First-principles data

W$_{4}$S$_{3}$Se$_{5}$ (P3m1, no. 156), -2.4% biaxial strain in the (0001) plane | GFN1-xTB (tight binding) (remark: doubtful: it relaxed to a cell whose proportions differ from the given one's by over 8%; without LO-TO splitting) | top optical phonon 428 cm⁻¹
Zr$_{3}$Ta$_{2}$AlC$_{2}$ (P3m1, no. 156) | DFT (PBEsol) | volume 16 Å³ per atom
Mg$_{3}$ZnS$_{2}$Te$_{2}$ (Pmm2, no. 25) | r2SCAN meta-GGA | lowest optical phonon at the zone centre (negative if imaginary) 45.02 cm⁻¹
CrCdAlF$_{6}$ (P312, no. 149) | DD-RSH-CAM | largest spin moment on one atom 2.932 μB
GaAlAsSb (Pmm2), at 1.5 GPa | PET-OMat-S (machine-learned potential) | volume 26 Å³ per atom
HfZrGe$_{2}$O$_{8}$ (Cm, no. 8) | HSE06 hybrid DFT (remark: without LO-TO splitting) | top optical phonon 805 cm⁻¹
HgZn$_{3}$SSe$_{3}$ (Cm, no. 8) | r2SCAN meta-GGA | lowest optical phonon at the zone centre (negative if imaginary) 27.53 cm⁻¹
Cd$_{2}$PbSTe$_{2}$ (P3m1, no. 156) | r2SCAN meta-GGA | energy of formation -0.5 eV per atom
Zr4AgAl3 (I4/mmm) | PET-OMat-S (machine-learned potential) | volume 19 Å³ per atom
MgAg2Cu (I4/mmm) | HSE06 hybrid DFT (remark: without LO-TO splitting) | top optical phonon 250 cm⁻¹
In$_{3}$GaP$_{3}$As (Cm, no. 8) | r2SCAN meta-GGA | lowest optical phonon at the zone centre (negative if imaginary) 51.42 cm⁻¹
CoPt$_{2}$Ni (P2/m, no. 10), +1.2% biaxial strain in the (001) plane | DFT (PBEsol) | lowest optical phonon at the zone centre (negative if imaginary) 74.21 cm⁻¹